| crystal | space group | functional | formation energy [eV atom⁻¹] |
|---|---|---|---|
| GdInF6 | P21/m | r2SCAN | -3.58 |
| BrHOV | I4_1md, No. 109 | r2SCAN+U | -1.38 |
| AgBaF6Li | I-4, No. 82 | r2SCAN+rVV10 | -2.60 |
| TlInS2 | I-42d | r2SCANh | -0.68 |